Calculated properties

At the BEEF-vdW level, tetragonal rutile vanadium dioxide shows a density of states within about 0.4 eV of the Fermi level of 0.537 states/eV per atom, a spin polarisation near the Fermi level of 89.49 % and a largest spin moment on one atom of 1.060 μB.
At the HSE06 level, a Sb-on-Si substitution in MgLaRhSi2 (space group No. 119) (1 in 10) shows a density of states within about 0.4 eV of the Fermi level of 0.305 states/eV per atom.
At the HSE12 level, NbIrCo4 (space group No. 216) (remark: doubtful: the run may have ended in a false, metastable or unconverged electronic or spin state) shows a density of states within about 0.4 eV of the Fermi level of 0.422 states/eV per atom, a spin polarisation near the Fermi level of -54.52 % and a largest spin moment on one atom of 2.118 μB.
At the r2SCAN-L level, a neutral Ca-site vacancy (8-fold site) in Ca3Au4Sn (space group No. 166) (32-atom cell) shows a density of states within about 0.4 eV of the Fermi level of 0.376 states/eV per atom.